Computed values

[HSE06 hybrid DFT] Mg2PbHg4Se7 [R3m, No. 160], under 2 GPa pressure: lattice constant a = 4.289 Å, lattice constant c = 75.69 Å, density = 6.657 g/cm³, mean distance to the nearest neighbour = 2.621 Å, shortest distance from Pb to its first shell of neighbours = 2.856 Å, longest distance from Pb to its first shell of neighbours = 3.084 Å
[DFT (PBEsol)] CoAg4Cu5 [P3m1, No. 156]: lattice constant a = 2.694 Å, lattice constant c = 21.67 Å, density = 9.856 g/cm³, mean distance to the nearest neighbour = 2.598 Å
[r2SCAN meta-GGA] Mg3NbIr4 [P4/mmm, No. 123]: lattice constant a = 4.399 Å, lattice constant c = 6.210 Å, density = 12.91 g/cm³, mean distance to the nearest neighbour = 2.687 Å
[r2SCAN meta-GGA] ScIrCoGe [F-43m], at 15 GPa: lattice constant a = 5.989 Å, density = 11.40 g/cm³, mean distance to the nearest neighbour = 2.593 Å
[DFT (PBEsol)] CoNi5 [C2/m], -2% biaxial strain in the (001) plane: lattice constant a = 4.155 Å, lattice constant b = 7.192 Å, lattice constant c = 4.277 Å, density = 9.684 g/cm³, mean distance to the nearest neighbour = 2.393 Å, shortest distance from Ni to its first shell of neighbours = 2.387 Å
[r2SCAN meta-GGA] ZrTa3Pt2Ge4 [Cm, No. 8], +0.5% uniaxial deformation along [001]: lattice constant a = 10.59 Å, lattice constant b = 3.681 Å, lattice constant c = 9.779 Å, density = 12.94 g/cm³, mean distance to the nearest neighbour = 2.553 Å, shortest distance from Ge to its first shell of neighbours = 2.394 Å
[r2SCAN meta-GGA] Cu3In2Sn [Amm2]: lattice constant a = 4.210 Å, lattice constant b = 4.224 Å, lattice constant c = 12.35 Å, density = 8.153 g/cm³, mean distance to the nearest neighbour = 2.644 Å
[r2SCAN meta-GGA] WTiSn2S8 [C2/m]: lattice constant a = 12.49 Å, lattice constant b = 7.458 Å, lattice constant c = 6.916 Å, density = 4.475 g/cm³, mean distance to the nearest neighbour = 2.449 Å, β of the conventional cell = 123.3 °